Computed values

According to LAK on r²SCAN+rVV10 geometries, HfS2 (P-3m1) with V on 11.1% of the Hf sites (1.7×10²¹ cm⁻³) (bulk layered crystal, periodic array of neutral dopants, at the undoped r2SCAN+rVV10 lattice, no spin-orbit coupling) (remark: not checked against measurements; the valence band edge is ill-defined) has a first moment of the majority-spin V d-derived conduction-band level, measured from the VBM of 2.47 eV, an E_min(V d, majority spin, CB) − E_VBM of 2.31 eV, a top of the V d level for majority spin inside the conduction band, VBM-referenced of 2.87 eV, an occupation of the V d level in the conduction band in the majority-spin channel of 0.0 % and a fraction on V of the V d level in the majority-spin conduction band of 40 %.